Calculated properties

GGA-PBEsol run on GaN, (10-10) slab, 11.0 Å thick film finished: mean distance to the nearest neighbour = 1.892 Å, distance between the film's outermost nuclei = 9.176 Å, shortest distance between two atoms = 1.813 Å
GGA-PBEsol run on ordered In0.5Ga0.5N (R-3m, #166), (11-20) slab, 7.8 Å thick film finished: mean distance to the nearest neighbour = 2.089 Å, distance between the film's outermost nuclei = 6.534 Å, shortest distance between two atoms = 2.021 Å
GGA-PBE run on vacancy-ordered double perovskite Cs2SnCl6 (Fm-3m), (111) surface, 6.2 Å film finished: mean distance to the nearest neighbour = 2.739 Å, distance between the film's outermost nuclei = 2.849 Å, shortest distance between two atoms = 2.484 Å
GGA-PBE run on ThCr2Si2-type LaIr2Si2, (100) slab, 6.2 Å thick film finished: mean distance to the nearest neighbour = 2.531 Å, distance between the film's outermost nuclei = 4.440 Å, shortest distance between two atoms = 2.334 Å
GGA-PBEsol run on beta-Ge3N4 (P63/m) finished: mean distance to the nearest neighbour = 1.837 Å, lattice constant a = 8.057 Å, lattice constant c = 3.085 Å, mean distance from Ge to its 4 nearest neighbours = 1.841 Å [expt.: a = 8.028, c = 3.077 Å (β)]
GGA-PBE run on Hf2PtCu, slab cut parallel to the (110) plane, ~9 Å thick, outermost Cu replaced by Zn finished: mean distance to the nearest neighbour = 2.788 Å, height between the outermost atoms = 7.580 Å, distance from a replaced site to the nearest atom of the rest of the film = 2.862 Å
GGA-PBE run on TiSi, slab cut parallel to the (010) plane, ~8 Å thick, outermost Ti replaced by Zr finished: mean distance to the nearest neighbour = 2.648 Å, height between the outermost atoms = 7.000 Å, distance from a replaced site to the nearest atom of the rest of the film = 2.663 Å
GGA-PBE run on Cd4SeTe3 (Cm), (010) surface, 11.5 Å film finished: mean distance to the nearest neighbour = 2.749 Å, distance between the film's outermost nuclei = 9.776 Å, shortest distance between two atoms = 2.608 Å
GGA-PBEsol run on Si3CGe2 (Imm2, #44), (100) slab, 3.6 Å thick film finished: mean distance to the nearest neighbour = 1.989 Å, distance between the film's outermost nuclei = 2.867 Å, shortest distance between two atoms = 1.801 Å
GGA-PBE run on theta-Al2Cu, (101) slab, 5.7 Å thick film finished: mean distance to the nearest neighbour = 2.491 Å, distance between the film's outermost nuclei = 4.265 Å, shortest distance between two atoms = 2.432 Å
GGA-PBEsol run on ScInAlN3 (P3m1, #156), (11-20) slab, 4.7 Å thick film finished: mean distance to the nearest neighbour = 2.085 Å, distance between the film's outermost nuclei = 3.429 Å, shortest distance between two atoms = 1.946 Å
GGA-PBEsol run on Ga5P2As3 (Cm), (010) surface, 3.9 Å film finished: mean distance to the nearest neighbour = 2.337 Å, distance between the film's outermost nuclei = 2.726 Å, shortest distance between two atoms = 2.285 Å
GGA-PBE run on Na2AgSn (P6_3/mmc, #194), (10-10) slab, 12.6 Å thick film finished: mean distance to the nearest neighbour = 2.972 Å, distance between the film's outermost nuclei = 10.90 Å, shortest distance between two atoms = 2.713 Å
r2SCAN meta-GGA run on InCl (Cmcm, #63), (001) slab, 11.2 Å thick film finished: mean distance to the nearest neighbour = 2.801 Å, distance between the film's outermost nuclei = 8.645 Å, shortest distance between two atoms = 2.708 Å
GGA-PBEsol run on TiPtNiAl3 (Amm2, #38), (010) slab, 5.8 Å thick film finished: mean distance to the nearest neighbour = 2.582 Å, distance between the film's outermost nuclei = 4.146 Å, shortest distance between two atoms = 2.459 Å
GGA-PBEsol run on rock-salt NaBr (Fm-3m, #225), (001) slab, 11.8 Å thick film finished: mean distance to the nearest neighbour = 2.937 Å, distance between the film's outermost nuclei = 9.004 Å, shortest distance between two atoms = 2.905 Å
GGA-PBEsol run on BaSrSi4 (I-4m2), (100) surface, 9.0 Å film finished: mean distance to the nearest neighbour = 2.612 Å, distance between the film's outermost nuclei = 7.067 Å, shortest distance between two atoms = 2.317 Å
GGA-PBEsol run on WGeSi (I4mm, #107), (110) slab, 9.2 Å thick film finished: mean distance to the nearest neighbour = 2.547 Å, distance between the film's outermost nuclei = 7.270 Å, shortest distance between two atoms = 2.493 Å
GGA-PBEsol run on monoclinic AlGaO3 (C2/m, #12), (100) slab, 17.7 Å thick film finished: mean distance to the nearest neighbour = 1.809 Å, distance between the film's outermost nuclei = 15.75 Å, shortest distance between two atoms = 1.759 Å
GGA-PBE run on ordered PbS0.8Te0.2 (C2/m, #12), (110) slab, 8.2 Å thick film finished: mean distance to the nearest neighbour = 2.765 Å, distance between the film's outermost nuclei = 6.968 Å, shortest distance between two atoms = 2.653 Å
GGA-PBE run on Mg6SiGe2 (Immm, #71), (100) slab, 6.8 Å thick film finished: mean distance to the nearest neighbour = 2.734 Å, distance between the film's outermost nuclei = 4.833 Å, shortest distance between two atoms = 2.690 Å
GGA-PBE run on NaCl, slab cut parallel to the (110) plane, ~8 Å thick, outermost Na replaced by Li finished: mean distance to the nearest neighbour = 2.529 Å, height between the outermost atoms = 5.783 Å, distance from a replaced site to the nearest atom of the rest of the film = 2.421 Å
GGA-PBEsol run on WC-type WN, (11-20) slab, 8.5 Å thick film finished: mean distance to the nearest neighbour = 2.122 Å, distance between the film's outermost nuclei = 6.988 Å, shortest distance between two atoms = 2.084 Å
GGA-PBE run on WGe2 (I4/mmm), (001) surface, 4.1 Å film finished: mean distance to the nearest neighbour = 2.676 Å, distance between the film's outermost nuclei = 2.658 Å, shortest distance between two atoms = 2.658 Å